* reaction C2* → 2 C* on Ru/Si-terminated CsCl-type RuSi(110) precovered with 12.3 Si per nm², 0.97 nm² of surface per periodic cell: optB88-vdW//rev-vdW-DF2 (remark: the same calculation in rev-vdW-DF2 missed its lab check on clean surfaces' barriers; the saddle has no imaginary mode on a rigid slab) ETS − E(separately adsorbed products) 1.47 eV